Computed values

We ran HISS on a complex of an interstitial Li atom and a C atom occupying an O lattice site in alpha-quartz silicon(IV) oxide (N↑ − N↓ equivalent to 2 μB at q = +1 and 1 μB at q = 0, higher-lying local minimum at q = +1) (remark: the pair isn't bound at some charges; such values missed their lab check) and found that its E$_{rel}$ (q = +1, from the q = 0 geometry) is 1.49 eV, its Huang–Rhys S of the final charge state +1 after a vertical transition at the geometry of charge state 0 is 27, its accepting-mode phonon energy ħΩ for charge state +1, along the +1/0 configuration coordinate is 48 meV, its E$_{rel}$ (q = 0, from the q = +1 geometry) is 1.58 eV, its Huang–Rhys S of the final charge state 0 after a vertical transition at the geometry of charge state +1 is 25 and its accepting-mode phonon energy ħΩ for charge state 0, along the +1/0 configuration coordinate is 55 meV.
When a complex of a Ge atom occupying a Si lattice site and a C atom occupying a Si lattice site in beta-trisilicon tetranitride (P6$_{3}$/m) (N↑ − N↓ equivalent to 0 μB at q = 0 and 1 μB at q = -1, higher-lying local minimum at q = 0) is calculated with HSE06 (remark: from an extrapolated curve; such values missed their lab check), the E$_{rel}$ (q = -1, from the q = 0 geometry) is 2.10 eV and the Huang–Rhys S of the final charge state -1 after a vertical transition at the geometry of charge state 0 is 49.
When Si on Al's site in α-Al2O3 (R-3c) (net spin 0 μB at charge +1 and 1 μB at charge 0) is calculated with DD-r2SCAN (remark: one charge is never the lowest (negative U); such values missed their lab check), the E$_{rel}$ (q = +1, from the q = 0 geometry) is 3.15 eV, the Huang–Rhys S of the final charge state +1 after a vertical transition at the geometry of charge state 0 is 49, the accepting-mode phonon energy ħΩ for charge state +1, along the +1/0 configuration coordinate is 61 meV, the accepting-mode phonon energy ħΩ for charge state 0, along the +1/0 configuration coordinate is 45 meV and the 0 K emission peak width (FWHM) for capture of a VBM hole by the 0 charge state is 0.83 eV.
When a complex of a Ga monovacancy and a Mg atom occupying a Ga lattice site in gallium mononitride (GaN) (N↑ − N↓ equivalent to 0 μB at q = 0 and 1 μB at q = -1, higher-lying local minimum at q = -1) is calculated with HISS (remark: such values missed their lab check), the E$_{rel}$ (q = 0, from the q = -1 geometry) is 1.15 eV, the Huang–Rhys S of the final charge state 0 after a vertical transition at the geometry of charge state -1 is 25, the accepting-mode phonon energy ħΩ for charge state 0, along the 0/-1 configuration coordinate is 44 meV, the E$_{rel}$ (q = -1, from the q = 0 geometry) is 1.12 eV, the Huang–Rhys S of the final charge state -1 after a vertical transition at the geometry of charge state 0 is 26 and the accepting-mode phonon energy ħΩ for charge state -1, along the 0/-1 configuration coordinate is 40 meV.
When a Mg atom occupying a Hf lattice site in hafnium(IV) oxide (HfO$_{2}$) (Pca2$_{1}$) (spin magnetic moments of 1 and 0 μB in charge states -1 and -2, respectively) is calculated with HSE06 (remark: one charge is never the lowest (negative U); from an extrapolated curve; such values missed their lab check), the E$_{rel}$ (q = -1, from the q = -2 geometry) is 1.21 eV and the Huang–Rhys S of the final charge state -1 after a vertical transition at the geometry of charge state -2 is 35.
We ran r2SCAN on a Ti atom occupying an Y lattice site in bixbyite yttrium sesquioxide (Y site, CN = 6 (O), d$_{avg}$ = 2.28 Å, M = 1 μB (q = +2), 0 μB (q = +1), metastable at q = +1) (remark: one charge would lose its carrier to a band; from an extrapolated curve; such values missed their lab check) and found that its E$_{rel}$ (q = +2, from the q = +1 geometry) is 0.86 eV and its Huang–Rhys S of the final charge state +2 after a vertical transition at the geometry of charge state +1 is 29.
We ran HSE06 on a complex of an interstitial Ni atom and an Al substitutional in elemental silicon (Si) (spin magnetic moments of 1 and 0 μB in charge states 0 and -1, respectively) (remark: such values missed their lab check) and found that its E$_{rel}$ (q = 0, from the q = -1 geometry) is 0.12 eV, its Huang–Rhys S of the final charge state 0 after a vertical transition at the geometry of charge state -1 is 9.8, its accepting-mode phonon energy ħΩ for charge state 0, along the 0/-1 configuration coordinate is 12 meV, its E$_{rel}$ (q = -1, from the q = 0 geometry) is 0.11 eV, its Huang–Rhys S of the final charge state -1 after a vertical transition at the geometry of charge state 0 is 9.5 and its accepting-mode phonon energy ħΩ for charge state -1, along the 0/-1 configuration coordinate is 12 meV.
We ran DD-r2SCAN on N on O's site next to a vacancy of Zn in wurtzite ZnO (P63mc) (net spin 1 μB at charge +2 and 2 μB at charge +1) (remark: one charge is never the lowest (negative U); the same atoms are lower as another defect; it has rearranged away from the named sites; from an extrapolated curve; such values missed their lab check) and found that its E$_{rel}$ (q = +2, from the q = +1 geometry) is 2.83 eV and its E$_{rel}$ (q = +1, from the q = +2 geometry) is 3.85 eV.
When N on the B site in hexagonal boron nitride (spin magnetic moments of 0 and 1 μB in charge states 0 and -1, respectively) is calculated with HISS (remark: a lower electronic state was found; the same atoms are lower as another defect; such values missed their lab check), the E$_{rel}$ (q = 0, from the q = -1 geometry) is 2.84 eV.
When a complex of an O monovacancy and an In monovacancy in cubic diindium trioxide (In site type: 6 × O at mean 2.19 Å, spin polarization 2 μB at q = +3 and 1 μB at q = +2) is calculated with HISS (remark: the same atoms are lower as another defect; such values missed their lab check), the E$_{rel}$ (q = +3, from the q = +2 geometry) is 1.19 eV, the Huang–Rhys S of the final charge state +3 after a vertical transition at the geometry of charge state +2 is 37, the accepting-mode phonon energy ħΩ for charge state +3, along the +3/+2 configuration coordinate is 29 meV, the E$_{rel}$ (q = +2, from the q = +3 geometry) is 1.25 eV, the Huang–Rhys S of the final charge state +2 after a vertical transition at the geometry of charge state +3 is 35 and the accepting-mode phonon energy ħΩ for charge state +2, along the +3/+2 configuration coordinate is 32 meV.
We ran HISS on a complex of an interstitial H atom and a C atom occupying an O lattice site in beta-gallium sesquioxide (O site, CN = 3 (Ga), d$_{avg}$ = 1.91 Å, M = 0 μB (q = +1), 1 μB (q = 0), metastable at q = +1) (remark: a lower electronic state was found; one charge is never the lowest (negative U); such values missed their lab check) and found that its E$_{rel}$ (q = +1, from the q = 0 geometry) is 2.84 eV.
When N on O's site in HfZrO4 (Pc) (on the O site with 2 Hf + 2 Zr neighbours at a mean 2.19 Å, net spin 1 μB at charge +6 and 0 μB at charge +5) is calculated with HSE06 (remark: it has rearranged away from the named sites; one charge is never the lowest (negative U); an unsure charge correction; a lower structure may be missing; from an extrapolated curve; such values missed their lab check), the E$_{rel}$ (q = +5, from the q = +6 geometry) is 1.27 eV and the Huang–Rhys S of the final charge state +5 after a vertical transition at the geometry of charge state +6 is 39.
We ran HSE06 on an Ir atom occupying an Al lattice site in aluminium nitride (AlN) (spin magnetic moments of 0 and 1 μB in charge states +2 and +1, respectively) (remark: such values missed their lab check) and found that its E$_{rel}$ (q = +2, from the q = +1 geometry) is 0.74 eV, its Huang–Rhys S of the final charge state +2 after a vertical transition at the geometry of charge state +1 is 13, its accepting-mode phonon energy ħΩ for charge state +2, along the +2/+1 configuration coordinate is 49 meV, its E$_{rel}$ (q = +1, from the q = +2 geometry) is 0.77 eV, its Huang–Rhys S of the final charge state +1 after a vertical transition at the geometry of charge state +2 is 13 and its accepting-mode phonon energy ħΩ for charge state +1, along the +2/+1 configuration coordinate is 50 meV.
When a complex of a Si monovacancy and a Mg atom occupying a Si lattice site in 4H-carborundum (both on k sites of Si, spin moment 1 μB in charge state -1 and 2 μB in charge state -2, metastable in charge state -2) is calculated with HISS (remark: the same atoms are lower as another defect; may be a broken-symmetry spin state; the spin is unsure; the pair isn't bound at some charges; such values missed their lab check), the E$_{rel}$ (q = -1, from the q = -2 geometry) is 0.68 eV, the Huang–Rhys S of the final charge state -1 after a vertical transition at the geometry of charge state -2 is 12, the accepting-mode phonon energy ħΩ for charge state -1, along the -1/-2 configuration coordinate is 53 meV, the E$_{rel}$ (q = -2, from the q = -1 geometry) is 0.49 eV, the Huang–Rhys S of the final charge state -2 after a vertical transition at the geometry of charge state -1 is 10 and the accepting-mode phonon energy ħΩ for charge state -2, along the -1/-2 configuration coordinate is 43 meV.
When a complex of a Ga monovacancy and a S atom occupying an As lattice site in gallium monoarsenide (GaAs) (spin magnetic moments of 1 and 0 μB in charge states -1 and -2, respectively) is calculated with r2SCAN (remark: such values missed their lab check), the E$_{rel}$ (q = -1, from the q = -2 geometry) is 0.09 eV, the Huang–Rhys S of the final charge state -1 after a vertical transition at the geometry of charge state -2 is 6.6, the accepting-mode phonon energy ħΩ for charge state -1, along the -1/-2 configuration coordinate is 12 meV, the E$_{rel}$ (q = -2, from the q = -1 geometry) is 0.12 eV, the Huang–Rhys S of the final charge state -2 after a vertical transition at the geometry of charge state -1 is 8.1 and the accepting-mode phonon energy ħΩ for charge state -2, along the -1/-2 configuration coordinate is 13 meV.
When a W substitutional in diamond (carbon) (N↑ − N↓ equivalent to 1 μB at q = -1 and 0 μB at q = -2, higher-lying local minimum at q = -1) is calculated with r2SCAN (remark: such values missed their lab check), the E$_{rel}$ (q = -1, from the q = -2 geometry) is 0.29 eV, the Huang–Rhys S of the final charge state -1 after a vertical transition at the geometry of charge state -2 is 8.9, the accepting-mode phonon energy ħΩ for charge state -1, along the -1/-2 configuration coordinate is 33 meV, the E$_{rel}$ (q = -2, from the q = -1 geometry) is 0.35 eV, the Huang–Rhys S of the final charge state -2 after a vertical transition at the geometry of charge state -1 is 10 and the accepting-mode phonon energy ħΩ for charge state -2, along the -1/-2 configuration coordinate is 35 meV.
We ran DD-r2SCAN on P on O's site in rutile SnO2 (P42/mnm) (net spin 1 μB at charge +4 and 0 μB at charge +3) (remark: it has rearranged away from the named sites; one charge is never the lowest (negative U); the same atoms are lower as another defect; an unsure charge correction; from an extrapolated curve; such values missed their lab check) and found that its E$_{rel}$ (q = +3, from the q = +4 geometry) is 0.56 eV and its Huang–Rhys S of the final charge state +3 after a vertical transition at the geometry of charge state +4 is 13.